Formula  Space group  Functional  Remark  Calculated band gap [eV]
Ag1 Ba1 La1 S1 Se2  Cmcm  HSE06  -  2.31
Ba2 Ca2 P2 S1  I4/mmm  HSE06  -  1.13
Be1 Ca2 P2  Cmc21  HSE06  -  0.45
Br4 Gd1 H2 Pr1  P-6m2  HSE06  4f levels left out  4.50
Cs1 Na2 Np1 O5  Immm  r2SCAN  -  1.21
O9 Sc1 Sn2 Sr3  P-3m1  HSE06  -  0.00
LiMgSeI  R3m  HSE06  -  4.03
Ba3 Fe2 O9 Ti1  P-3m1  r²SCAN+U  -  0.66